DFT results

Compound & Symmetry & System & Method & D(E) averaged from about 0.4 eV below to about 0.4 eV above E_F [states/eV per atom] \\
\hline
CoCuAl2 & Fm-3m & nickel replacing copper (Ni_Cu), 1/8 substitution & WC & 0.520 \\